* PdYCa (space group Pnma), wavelength: 633, thickness: 10: PBE, from the optical spectrum plasma energy of the free electrons 2.05 eV